Computed values

## β-ZrF4(100) + 1 ZrF4 unit, reaction Zr(CH3)* + 3 F* → ZrF3(CH3)(g) at the added Zr atom (originally bonded to 6 F), 1.54 nm² slab cell
ωB97M-V//r2SCAN+rVV10 results
remark: not checked against measurements
etch product desorption energy: 1.99 eV

## amorphous InGaZnO_x (In/Ga/Zn molar ratio 5/1/3), In atom (bonded to 5 O; to 6 O without the defect; 2.50 Å from the defect) at an O vacancy holding one H (charge +1; as H on metal; the missing O was bonded to 3 In and 1 Zn; nearest metals Zn at 1.8 Å, In at 2.2 Å, In at 2.3 Å, In at 2.5 Å and In at 3.6 Å)
LAK on r2SCAN geometries results
remark: such values missed their lab check, which had only other elements; a learned potential made the glass
¹¹⁵In quadrupolar coupling constant C_Q: 179 MHz

## aqueous conversion of [Cu(C4H3O6)(H2O)3]⁻ (square pyramidal, doublet, ligand bound by 1 alcohol O and 1 carboxyl O, protonated at alcohol O) to [Cu(C4H3O6)(H2O)2]⁻ (square planar, doublet, ligand bound by 1 alcohol O and 1 carboxyl O, protonated at alcohol O), balanced by liquid water; ligand, in any protonation state: L-tartrate
r2SCAN-D4/SMD//B3LYP-D4 with no outer waters results
remark: not checked against measurements
standard Gibbs energy change at 25 °C: -1.8 kJ/mol

## amorphous ternary oxide containing indium and gallium in a mole ratio of 3 to 1, O atom (bonded to 2 In and 1 Ga at 1.85 to 2.25 Å), no defects, quench #3
r²SCAN results
remark: such values missed their lab check; a learned potential made the glass; the sign means little, as η is near 1
¹⁷O NMR quadrupolar coupling parameter C_Q: -3.26 MHz
electric field gradient asymmetry parameter: 0.91

## gas-phase electron-impact dissociative ionization SiF(NH2)3 + e⁻ → F⁺ + Si(NH2)3 + 2e⁻
r2SCAN-D4//ωB97X-D3(BJ) results
remark: not checked against measurements
thermochemical threshold at 0 K: 24.39 eV

## Nb (Im-3m), free-standing 1.32 nm diameter [100] nanowire, 25 atoms per repeat, 300 K, current along the wire
r²SCAN results
remark: not checked against measurements; magnetic here, unlike the bulk, perhaps spuriously; functionals differ widely on its moments; the k-mesh may miscount a channel
ballistic conductance at -0.2 eV relative to the Fermi level: 25.3 G₀
ballistic conductance at -0.1 eV relative to the Fermi level: 26.0 G₀
ballistic conductance at +0.1 eV relative to the Fermi level: 23.6 G₀
ballistic conductance at +0.2 eV relative to the Fermi level: 20.2 G₀

## zinc-blende InP (F-43m), Li on In's site, charge -2, no free-carrier scattering, 1e20 defects/cm³
PBEsol (partly with r2SCAN force constants) + T-matrix and Boltzmann transport results
remark: the same calculation in r2SCAN missed its lab check on dopants that give free carriers; the defect's scattering is probably a little low; the change in the bonds probably reaches beyond the atoms calculated
average defect scattering rate of 0.5 THz phonons from the force-constant difference alone: 0.11 ns⁻¹
average defect scattering rate of 1 THz phonons from the force-constant difference alone: 3.4 ns⁻¹
average defect scattering rate of 1.5 THz phonons from the force-constant difference alone: 58 ns⁻¹
average defect scattering rate of 2 THz phonons from the force-constant difference alone: 46 ns⁻¹
average defect scattering rate of 3 THz phonons from the force-constant difference alone: 24 ns⁻¹

## amorphous InGaZnO_x (In/Ga/Zn molar ratio 3/1/1), In atom (bonded to 5 O at 2.09 to 2.30 Å), no defects, quench #3
r2SCAN with semicore states results
remark: such values missed their lab check, which had only other elements; a learned potential made the glass
¹¹⁵In quadrupolar coupling constant C_Q: 147 MHz